compound & symmetry & system & lab value & method & remark & computed band gap [eV] \\
\hline
C6H10Cl4N4Sn & P-1 & at 2 GPa & - & DD-r2SCANH & - & 3.5 \\
cubic Laves phase ScIr₂ & - & - & band gap = 0 eV (C15, a metal, no gap) & r2SCAN+SOC & - & 0.0 \\
ordered SnZn₀.₅Cd₀.₅Te₂ & P3m1 & - & - & sX-LDA & - & 0.3 \\
VFeCoGa & P4/nmm & - & - & DFT-r2SCAN & doubtful & 0.0 \\
CoTa & Pm-3m & - & - & DFT-HSE06 & not the ground state & 0.0 \\
A15 Nb₃Au & - & - & band gap = 0 eV (A15, a metal, no gap) & DFT-PBEsol & - & 0.0 \\
Co & Im3̄m & - & Co (phase not stated): band gap = 0 eV (a metal, no gap) & DFT-PBEsol & - & 0.0 \\
Lu₂CrAlO₆ & P4/mmm & - & - & DFT-HSE06 & not the ground state & 3.0 \\
Pd₅Ni & C2/m & fixed Pd₅Au cell & - & DFT-HSE06 & - & 0.0 \\
WVSi4C6 & P3m1 & - & - & DFT-HSE06 & - & 0.0 \\
Cs₃CrO₈ & I4̄2m & - & - & DFT-HSE06 & - & 4.0 \\
CdI2-type SiS₂ & P3̄m1 & +6.75% shear, axes [0001] and [112̄0] & - & DFT (LDA) & - & 1.2 \\
C₁₆H₁₂O₂ & P2₁/c & - & - & DD-r2SCANH & - & 4.0 \\
ordered InGaSn₀.₅Ge₀.₅Se₃ & Amm2 & - & - & HSE12s & - & 0.0 \\
ordered GeSe₀.₅Te₀.₅ & R3m & R3m-type order, 40% pairs of dissimilar atoms & - & DFT (LDA) & - & 0.2 \\
ZrSnSSe3 & - & sheet, +1% uniaxial strain in its plane, at right angles to a shortest lattice vector & - & DFT-HSE06 & - & 0.7 \\
Cd4GeSiO8 & P2/m & on the lattice of Cd4SnSiO8 & - & evGW@r2SCAN & - & 2.0 \\
ordered MoPtSe₂.₅Te₁.₅ & P3m1 & - & - & r2SCAN+rVV10 & - & 0.0 \\
LiYbCu2P2 & P-3m1 & - & - & DFT-HSE06 & - & 0.0 \\
HgZn4S3Se2 & Imm2 & +1.2% biaxial strain in the (100) plane & - & DFT-HSE06 & - & 1.9 \\
Hf₂N₂O & C2/m & ε_biax = +1% in the (001) plane & - & DFT-PBEsol & - & 1.9 \\
Y₅CoHg₄ & P4/mmm & under 2 GPa pressure & - & DFT-HSE06 & - & 0.0 \\
Ca₃LaSe₄ & Cmmm & - & - & DFT-HSE06 & - & 0.0 \\
LiCaBN₂ & I4̄m2 & - & - & r2SCAN+rVV10 & - & 2.5 \\
Cr2PdB2 & Immm & - & - & HSEsol & not the ground state; doubtful & 0.0 \\
AuGaSe2 & R-3m & - & - & B1WC & - & 0.9 \\
ordered K₀.₂₅Rb₀.₇₅LiTe & Pmm2 & - & - & DFT-HSE06 & - & 3.1 \\
V₇Cu & I4/mmm & - & - & DFT-PBEsol & - & 0.0 \\
BeSe & P6₃/mmc & - & BeSe (F-43m): band gap = 4.0 eV & GW (G0W0 from r2SCAN) & - & 1.1 \\
LuGe & Cmcm & - & - & HISS & - & 0.0 \\
Au₂CuSn & Fm3̄m & - & - & WC & - & 0.0 \\
MgZrPd₂ & I4̄m2 & - & - & DFT-HSE06 & - & 0.0 \\